{"compound": "AuBa4Si3", "space_group": "Pmm2, orthorhombic", "system": "(001) face", "method": "r2SCAN", "remark": "on the first side of (001), with the saddle 0.04 eV below the gas", "barrier to splitting gaseous H2 in r2SCAN [eV]": 0}
{"compound": "Na7Al2Sb5", "space_group": "P21/m", "system": "(100) surface", "method": "r2SCAN", "remark": "on (100), next to Na and Sb", "barrier to splitting gaseous H2 in r2SCAN [eV]": 0.63, "transition-state energy for splitting H2 in r2SCAN [eV]": 0.63, "energy of H2's fragments side by side in r2SCAN [eV]": 0.47}
{"compound": "L10 FeNi", "space_group": "P4/mmm", "system": "(101) surface", "method": "r2SCAN", "remark": "on (101), with the saddle 0.10 eV below the gas", "barrier to splitting gaseous H2 in r2SCAN [eV]": 0}
{"compound": "AgAu2Ca2", "space_group": "Immm, orthorhombic", "system": "(011) face", "method": "r2SCAN", "remark": "on (011), next to Ag, Au and Ca", "barrier to splitting gaseous H2 in r2SCAN [eV]": 0.381, "barrier to splitting adsorbed H2 in r2SCAN [eV]": 0.45, "transition-state energy for splitting H2 in r2SCAN [eV]": 0.38, "energy of H2's fragments side by side in r2SCAN [eV]": -0.12}
{"compound": "GeMn7N2", "space_group": "Fm-3m, cubic", "system": "(100) face", "method": "r2SCAN", "remark": "on the Mn3Ge side of (100), next to Mn", "barrier to splitting gaseous H2 in r2SCAN [eV]": 0.009, "transition-state energy for splitting H2 in r2SCAN [eV]": 0.01, "energy of H2's fragments side by side in r2SCAN [eV]": -0.75}
{"compound": "CeGeTi", "space_group": "I4/mmm, tetragonal", "system": "(001) face", "method": "r2SCAN", "remark": "on (001), with the saddle 0.21 eV below the gas", "barrier to splitting gaseous H2 in r2SCAN [eV]": 0}
{"compound": "Sc2TaC3", "space_group": "Immm", "system": "(010) surface", "method": "r2SCAN", "remark": "on (010), next to C and Sc", "barrier to splitting gaseous H2 in r2SCAN [eV]": 0.34, "barrier to splitting adsorbed H2 in r2SCAN [eV]": 0.45, "transition-state energy for splitting H2 in r2SCAN [eV]": 0.34}
{"compound": "InMgSm", "space_group": "P-62m, hexagonal", "system": "(11-21) face", "method": "the study of a molecule's splitting in DFT (r²SCAN, on a path from the gas that only a learned potential relaxed)", "remark": "on the MgIn side of (11−21)", "barrier to splitting gaseous H2 in r2SCAN [eV]": 0}
{"compound": "Ta3W2", "space_group": "I4/mmm", "system": "(110) surface", "method": "the study of a molecule's splitting in DFT (r²SCAN, on a path from the gas that only a learned potential relaxed)", "remark": "on (110)", "barrier to splitting gaseous H2 in r2SCAN [eV]": 0}
{"compound": "HgCd3S4", "space_group": "P-43m", "system": "(110) surface", "method": "r2SCAN", "remark": "on (110), next to Cd and S", "barrier to splitting gaseous H2 in r2SCAN [eV]": 0.434, "transition-state energy for splitting H2 in r2SCAN [eV]": 0.43, "energy of H2's fragments side by side in r2SCAN [eV]": -0.29}
{"compound": "CoMg2Sc2", "space_group": "I4/mmm, tetragonal", "system": "(001) face", "method": "r2SCAN", "remark": "on (001), nearest to Mg", "barrier to splitting gaseous H2 in r2SCAN [eV]": 0.89, "transition-state energy for splitting H2 in r2SCAN [eV]": 0.89}
{"compound": "YGe5", "space_group": "Cmcm", "system": "(010) surface", "method": "r2SCAN", "remark": "on (010), next to Ge", "barrier to splitting gaseous H2 in r2SCAN [eV]": 1.266, "energy of H2's fragments side by side in r2SCAN [eV]": 0.66, "transition-state energy for splitting H2 in r2SCAN [eV]": 1.27}
{"compound": "O6Sc3Ti", "space_group": "Ia-3, cubic", "system": "(111) face", "method": "r2SCAN", "remark": "on (111), with the saddle 0.02 eV below the gas", "barrier to splitting gaseous H2 in r2SCAN [eV]": 0}
{"compound": "BFeTa", "space_group": "P-62m, hexagonal", "system": "(11-21) face", "method": "the study of a molecule's splitting in DFT (r²SCAN, on a path from the gas that only a learned potential relaxed)", "remark": "on the FeB side of (11−21)", "barrier to splitting gaseous H2 in r2SCAN [eV]": 0}
{"compound": "Ni4PdPt3", "space_group": "P4mm", "system": "(001) surface", "method": "r2SCAN", "remark": "on the Pd side of (001), with the saddle 0.10 eV below the gas", "barrier to splitting gaseous H2 in r2SCAN [eV]": 0}
{"compound": "Ga3Sr2", "space_group": "Cmcm, orthorhombic", "system": "(010) face", "method": "r2SCAN", "remark": "on (010), next to Ga and Sr", "barrier to splitting gaseous H2 in r2SCAN [eV]": 0.254, "energy of H2's fragments side by side in r2SCAN [eV]": -0.41, "transition-state energy for splitting H2 in r2SCAN [eV]": 0.25}